Y2Au2Zn15 (space group R-3m) was studied in r²SCAN, where its smallest zinc–zinc separation d_min equals 2.52 Å, its nearest-neighbour Au–Zn distance equals 2.68 Å and its nearest-neighbour Y–Au distance equals 3.01 Å.
Within r2SCAN+rVV10, C5H6O2 (space group P212121) is found to have a nearest-neighbour H–O distance of 0.99 Å, a nearest-neighbour C–H distance of 1.08 Å and a nearest-neighbour C–O distance of 1.23 Å.
Within r2SCAN+rVV10, Rb4AuH2F (space group P2/m) is found to have a nearest-neighbour Rb–F distance of 2.87 Å, a nearest-neighbour Rb–H distance of 2.87 Å and a nearest-neighbour Rb–Au distance of 3.24 Å.
Rb2ScInBr6 (space group R-3) was studied in r2SCAN+rVV10, where its nearest-neighbour Sc–Br distance equals 2.65 Å, its nearest-neighbour In–Br distance equals 3.16 Å and its nearest-neighbour Rb–Br distance equals 3.42 Å.
CsAgMnBr4 (space group P21/m) was studied in r2SCAN+U+rVV10, where its nearest-neighbour Mn–Br distance equals 2.47 Å, its nearest-neighbour Ag–Br distance equals 2.67 Å and its nearest-neighbour Cs–Br distance equals 3.48 Å.
Within r²SCAN, Y3MnGa3Ge2 (space group P-62m) is found to have a nearest-neighbour Mn–Ga distance of 2.66 Å, a nearest-neighbour Ga–Ge distance of 2.75 Å and a nearest-neighbour Y–Mn distance of 2.90 Å.
LaCo2Ni3 (space group Pmma) was studied in r²SCAN, where its nearest-neighbour Co–Ni distance equals 2.36 Å, its smallest nickel–nickel separation d_min equals 2.48 Å and its nearest-neighbour La–Co distance equals 2.86 Å.
RhIr (space group C2/m) was studied in r²SCAN, where its smallest iridium–iridium separation d_min equals 2.67 Å and its smallest rhodium–rhodium separation d_min equals 2.67 Å.
Within r2SCAN+rVV10, ordered Rb0.5Na1.5AgBi (space group Pm) is found to have a nearest-neighbour Ag–Bi distance of 2.79 Å, a nearest-neighbour Na–Bi distance of 3.23 Å, a smallest sodium–sodium separation d_min of 3.42 Å and a nearest-neighbour Rb–Ag distance of 3.47 Å.
Zr3ZnIn2 (space group P4/mmm) was studied in r²SCAN, where its nearest-neighbour Zr–Zn distance equals 2.90 Å, its smallest indium–indium separation d_min equals 3.12 Å and its smallest zirconium–zirconium separation d_min equals 3.12 Å.
Ba2ScUS6 (space group P21/c) was studied in r2SCAN+rVV10, where its nearest-neighbour Sc–S distance equals 2.55 Å, its nearest-neighbour U–S distance equals 2.59 Å and its nearest-neighbour Ba–S distance equals 3.16 Å.
Na3PrNd2Te6 (space group C2/m) was studied in r2SCAN+rVV10, where its nearest-neighbour Nd–Te distance equals 3.17 Å, its nearest-neighbour Pr–Te distance equals 3.19 Å and its nearest-neighbour Na–Te distance equals 3.22 Å.
Within r²SCAN, Fe5ZnGa2 (space group I4/mmm) is found to have a smallest iron–iron separation d_min of 2.58 Å, a nearest-neighbour Fe–Ga distance of 2.58 Å and a nearest-neighbour Zn–Ga distance of 2.58 Å.
Within r²SCAN, Ta5RuRh4 (space group P4/mmm) is found to have a nearest-neighbour Ta–Ru distance of 2.72 Å and a nearest-neighbour Ta–Rh distance of 2.78 Å.
Within r²SCAN, K2TlPuO6 (space group Fm-3m) is found to have a nearest-neighbour Pu–O distance of 1.99 Å, a nearest-neighbour Tl–O distance of 2.24 Å and a nearest-neighbour K–O distance of 2.99 Å.
Within r²SCAN, Ti3TaMn8 (space group P3m1) is found to have a smallest manganese–manganese separation d_min of 2.41 Å, a smallest titanium–titanium separation d_min of 2.85 Å and a nearest-neighbour Ti–Ta distance of 2.87 Å.
Ba4P3 (space group Pbam) was studied in r2SCAN+rVV10, where its smallest phosphorus–phosphorus separation d_min equals 2.26 Å and its nearest-neighbour Ba–P distance equals 3.10 Å.
Within r²SCAN, ordered Ba0.5Ca0.5SO4 (space group P-3m1) is found to have a nearest-neighbour S–O distance of 1.48 Å, a nearest-neighbour Ca–O distance of 2.31 Å and a nearest-neighbour Ba–O distance of 2.85 Å.
LaAu2AlSn (space group P4/nmm) was studied in r²SCAN, where its nearest-neighbour Au–Al distance equals 2.58 Å, its nearest-neighbour Au–Sn distance equals 2.68 Å and its nearest-neighbour La–Sn distance equals 3.42 Å.
Within r²SCAN, Li2Ni12P7 (space group P-6) is found to have a nearest-neighbour Ni–P distance of 2.15 Å and a nearest-neighbour Li–P distance of 2.72 Å.
Within r²SCAN, ZrAuGaAl (space group Pmmm) is found to have a nearest-neighbour Au–Al distance of 2.85 Å and a nearest-neighbour Zr–Ga distance of 2.85 Å.
Pd2InS3 (space group P-3m1) was studied in r²SCAN, where its nearest-neighbour Pd–S distance equals 2.37 Å and its nearest-neighbour In–S distance equals 2.74 Å.
Within r²SCAN, RhPd14Ga (space group Amm2) is found to have a nearest-neighbour Pd–Ga distance of 2.71 Å, a nearest-neighbour Rh–Pd distance of 2.71 Å and a smallest palladium–palladium separation d_min of 2.73 Å.
BaCu4As3 (space group P4/mmm) was studied in r²SCAN, where its nearest-neighbour Cu–As distance equals 2.41 Å and its nearest-neighbour Ba–As distance equals 3.42 Å.